MACE-MPA-0 (machine-learned potential) run on Hg2STe in R-3m finished: formation energy = 0.01 eV per atom